Simulation summary

formula, symmetry, method, result
Zn2Cu2NbTi2, #12, r2SCAN, plasma frequency 2.74 eV; rms Fermi velocity 2.76 ×10⁵ m/s; resistivity times mean free path 19.8 ×10⁻¹⁶ Ω m²; lowest plasma frequency 1.83 eV; highest plasma frequency 3.15 eV; resistivity times mean free path along best axis 14.8 ×10⁻¹⁶ Ω m²
GaSn2, R-3m, r2SCAN, plasma frequency 9.72 eV; rms Fermi velocity 14.6 ×10⁵ m/s; resistivity times mean free path 7.85 ×10⁻¹⁶ Ω m²; lowest plasma frequency 9.61 eV; highest plasma frequency 9.93 eV; resistivity times mean free path along best axis 7.77 ×10⁻¹⁶ Ω m²
PtRh2Sb, #71, r2SCAN, plasma frequency 4.77 eV; rms Fermi velocity 3.53 ×10⁵ m/s; resistivity times mean free path 9.40 ×10⁻¹⁶ Ω m²; lowest plasma frequency 3.96 eV; highest plasma frequency 5.63 eV; resistivity times mean free path along best axis 7.62 ×10⁻¹⁶ Ω m²
Sn2CuLa, #63, r2SCAN, plasma frequency 2.98 eV; rms Fermi velocity 5.62 ×10⁵ m/s; resistivity times mean free path 35.0 ×10⁻¹⁶ Ω m²; lowest plasma frequency 2.11 eV; highest plasma frequency 3.36 eV; resistivity times mean free path along best axis 29.3 ×10⁻¹⁶ Ω m²
TiMgB4, #191, r2SCAN, plasma frequency 4.43 eV; rms Fermi velocity 7.27 ×10⁵ m/s; resistivity times mean free path 18.6 ×10⁻¹⁶ Ω m²; lowest plasma frequency 4.20 eV; highest plasma frequency 4.86 eV; resistivity times mean free path along best axis 15.2 ×10⁻¹⁶ Ω m²
ZnIrRhMg, #216, r2SCAN, plasma frequency 7.33 eV; rms Fermi velocity 7.30 ×10⁵ m/s; resistivity times mean free path 7.12 ×10⁻¹⁶ Ω m²
Rh2CsAs2, #139, r2SCAN, plasma frequency 3.29 eV; rms Fermi velocity 5.88 ×10⁵ m/s; resistivity times mean free path 27.3 ×10⁻¹⁶ Ω m²; lowest plasma frequency 1.35 eV; highest plasma frequency 3.91 eV; resistivity times mean free path along best axis 19.3 ×10⁻¹⁶ Ω m²
MoNb4Ta3, #123, r2SCAN, plasma frequency 7.59 eV; rms Fermi velocity 5.83 ×10⁵ m/s; resistivity times mean free path 5.30 ×10⁻¹⁶ Ω m²; lowest plasma frequency 6.87 eV; highest plasma frequency 7.93 eV; resistivity times mean free path along best axis 4.77 ×10⁻¹⁶ Ω m²